{"formula": "CaC2-type barium peroxide", "xc": "DFT-r2SCAN", "mean Bader basin volume (Ba) [Å³]": 22.6, "mean Bader basin volume (O) [Å³]": 13.6}
{"formula": "FeGa(BO3)2", "sg": "R-3", "xc": "r2SCAN+U", "mean Bader basin volume (Fe) [Å³]": 7.6, "mean Bader basin volume (Ga) [Å³]": 6.9, "mean Bader basin volume (B) [Å³]": 1.4, "mean Bader basin volume (O) [Å³]": 11.8}
{"formula": "Nb9Co4Ge", "sg": "I4/mcm", "xc": "DFT-r2SCAN", "mean Bader basin volume (Nb) [Å³]": 15.8, "mean Bader basin volume (Co) [Å³]": 14.4, "mean Bader basin volume (Ge) [Å³]": 17.9}
{"formula": "CeFe2GeO6", "sg": "C2/m", "xc": "r2SCAN+U", "mean Bader basin volume (Ce) [Å³]": 15.2, "mean Bader basin volume (Fe) [Å³]": 11.0, "mean Bader basin volume (Ge) [Å³]": 6.2, "mean Bader basin volume (O) [Å³]": 12.2}
{"formula": "Hg2ReF6", "sg": "Cmmm", "xc": "r2SCAN+rVV10", "mean Bader basin volume (Hg) [Å³]": 25.4, "mean Bader basin volume (Re) [Å³]": 10.0, "mean Bader basin volume (F) [Å³]": 14.0}
{"formula": "C2H8N2S2Zn2", "sg": "Pbca", "xc": "r2SCAN+rVV10", "mean Bader basin volume (N) [Å³]": 13.0, "mean Bader basin volume (H) [Å³]": 5.3, "mean Bader basin volume (Zn) [Å³]": 12.7, "mean Bader basin volume (C) [Å³]": 7.7, "mean Bader basin volume (S) [Å³]": 28.4}
{"formula": "MgV6O5F19", "sg": "P1", "xc": "r2SCAN+U+rVV10", "mean Bader basin volume (Mg) [Å³]": 4.9, "mean Bader basin volume (V) [Å³]": 6.5, "mean Bader basin volume (O) [Å³]": 14.0, "mean Bader basin volume (F) [Å³]": 14.2}
{"formula": "HfRu6Ga5", "sg": "Cmmm", "xc": "DFT-r2SCAN", "mean Bader basin volume (Hf) [Å³]": 11.6, "mean Bader basin volume (Ru) [Å³]": 16.7, "mean Bader basin volume (Ga) [Å³]": 11.3}
{"formula": "double perovskite LiPr2OsO6", "xc": "DFT-r2SCAN", "mean Bader basin volume (Li) [Å³]": 2.9, "mean Bader basin volume (Pr) [Å³]": 16.5, "mean Bader basin volume (Os) [Å³]": 10.4, "mean Bader basin volume (O) [Å³]": 12.8}
{"formula": "HfTi3As2", "sg": "I4mm", "xc": "DFT-r2SCAN", "mean Bader basin volume (Hf) [Å³]": 15.7, "mean Bader basin volume (Ti) [Å³]": 12.3, "mean Bader basin volume (As) [Å³]": 23.6}
{"formula": "La2GeS5", "sg": "P2_1/c", "xc": "r2SCAN+rVV10", "mean Bader basin volume (La) [Å³]": 21.3, "mean Bader basin volume (Ge) [Å³]": 13.1, "mean Bader basin volume (S) [Å³]": 29.8}
{"formula": "MnFeAl2", "sg": "P4/mmm", "xc": "DFT-r2SCAN", "mean Bader basin volume (Mn) [Å³]": 15.0, "mean Bader basin volume (Fe) [Å³]": 16.3, "mean Bader basin volume (Al) [Å³]": 11.1}
{"formula": "Rb2CO3 (rubidium carbonate)", "sg": "P2_1/c", "xc": "DFT-r2SCAN", "mean Bader basin volume (Rb) [Å³]": 25.5, "mean Bader basin volume (C) [Å³]": 3.6, "mean Bader basin volume (O) [Å³]": 17.3}
{"formula": "Ag3InF7", "sg": "Cm", "xc": "DFT-r2SCAN", "mean Bader basin volume (Ag) [Å³]": 18.3, "mean Bader basin volume (In) [Å³]": 11.1, "mean Bader basin volume (F) [Å³]": 13.1}
{"formula": "La8PdAs3Te4", "sg": "R-3m", "xc": "r2SCAN+rVV10", "mean Bader basin volume (La) [Å³]": 23.9, "mean Bader basin volume (Pd) [Å³]": 35.4, "mean Bader basin volume (As) [Å³]": 35.7, "mean Bader basin volume (Te) [Å³]": 42.4}
{"formula": "ZnWO4 (zinc tungstate)", "sg": "P2_1/c", "xc": "DFT-r2SCAN", "mean Bader basin volume (Zn) [Å³]": 9.0, "mean Bader basin volume (W) [Å³]": 8.6, "mean Bader basin volume (O) [Å³]": 12.3}
{"formula": "YMgSi", "sg": "Pnma", "xc": "DFT-r2SCAN", "mean Bader basin volume (Y) [Å³]": 17.7, "mean Bader basin volume (Mg) [Å³]": 7.2, "mean Bader basin volume (Si) [Å³]": 39.8}
{"formula": "Hf2PdH2", "sg": "I4/mmm", "xc": "DFT-r2SCAN", "mean Bader basin volume (Hf) [Å³]": 13.9, "mean Bader basin volume (Pd) [Å³]": 22.4, "mean Bader basin volume (H) [Å³]": 6.0}
{"formula": "La3CoIn", "sg": "P6_3/mmc", "xc": "DFT-r2SCAN", "mean Bader basin volume (La) [Å³]": 26.6, "mean Bader basin volume (Co) [Å³]": 19.5, "mean Bader basin volume (In) [Å³]": 43.1}
{"formula": "BaLaCuO3", "sg": "Cmcm", "xc": "DFT-r2SCAN", "mean Bader basin volume (Ba) [Å³]": 27.1, "mean Bader basin volume (La) [Å³]": 19.1, "mean Bader basin volume (Cu) [Å³]": 17.5, "mean Bader basin volume (O) [Å³]": 16.8}
{"formula": "MoBrCl3", "sg": "P-1", "xc": "r2SCAN+U+rVV10", "mean Bader basin volume (Mo) [Å³]": 13.0, "mean Bader basin volume (Br) [Å³]": 30.5, "mean Bader basin volume (Cl) [Å³]": 28.5}
{"formula": "RuBi4Br2", "sg": "C2/m", "xc": "r2SCAN+rVV10", "mean Bader basin volume (Ru) [Å³]": 18.5, "mean Bader basin volume (Bi) [Å³]": 31.0, "mean Bader basin volume (Br) [Å³]": 38.4}
{"formula": "NiIrCuGa", "sg": "Pmmm", "xc": "DFT-r2SCAN", "mean Bader basin volume (Ni) [Å³]": 11.1, "mean Bader basin volume (Ir) [Å³]": 17.6, "mean Bader basin volume (Cu) [Å³]": 10.5, "mean Bader basin volume (Ga) [Å³]": 10.7}
{"formula": "ScPt5B", "sg": "P4/mmm", "xc": "DFT-r2SCAN", "mean Bader basin volume (Sc) [Å³]": 8.9, "mean Bader basin volume (Pt) [Å³]": 17.2, "mean Bader basin volume (B) [Å³]": 6.7}